Calculated properties

| compound | symmetry | system | theory | result |
|---|---|---|---|---|
| L12 TaRh3 | Pm-3m, no. 221 | at 600 K | r2SCAN | cubic forces at classical thermal displacements percent of harmonic 18; four phonon percent of heat carrying phonons scattering 26; tunnelling percent of conductivity 2 |
| BaNi(SeO3)2 | C2/c, no. 15 | at 300 K | r²SCAN+U | frequency below which heat is carried (50%) 44 cm-1; frequency below which heat is carried (90%) 186 cm-1 |
| BaZrO3 | R-3c, no. 167 | conduction electrons | HSE06+SOC | Seebeck coefficient at 300 K (doping 1e+18 per cm³) -518 μV/K; Seebeck coefficient at 300 K (doping 1e+19 per cm³) -324 μV/K; Seebeck coefficient at 300 K (doping 1e+20 per cm³) -154 μV/K; Seebeck coefficient at 300 K (doping 1e+21 per cm³) -47 μV/K |
| Tl2SnO3 | Pnma, no. 62 | - | r2SCAN | highest phonon frequency 581 cm-1; mean phonon frequency 246 cm-1; Debye temperature of the mean phonon frequency 472 K; widest phonon gap 6 cm-1; zero point energy 45.8 meV/atom; isochoric specific heat at 298 K 0.223 J/(g K) |
| HfZrON2 | I4mm, no. 107 | free holes | r²SCAN+SOC | highest power factor over relaxation time (300 K) 46 ×10¹⁰ W/(m K² s); highest power factor over relaxation time (600 K) 88 ×10¹⁰ W/(m K² s); highest power factor over relaxation time (900 K) 120 ×10¹⁰ W/(m K² s) |
| popovite (Cu5O2(AsO4)2) | - | at 300 K | r2SCAN | median speed (heat carriers along the best direction) 2.1 km/s; median lifetime (heat carriers along the best direction) 4.3 ps |
| TiSnO4 | I41md | electrons | r²SCAN+SOC | highest power factor over relaxation time (300 K) 4.7 ×10¹⁰ W/(m K² s); highest power factor over relaxation time (600 K) 13 ×10¹⁰ W/(m K² s); highest power factor over relaxation time (900 K) 23 ×10¹⁰ W/(m K² s) |
| InNbO4 | Pnc2, no. 30 | - | r2SCAN | rms displacement along one axis at 298 K (In) 0.066 Å; rms displacement along one axis at 298 K (Nb) 0.060 Å; rms displacement along one axis at 298 K (O) 0.079 Å |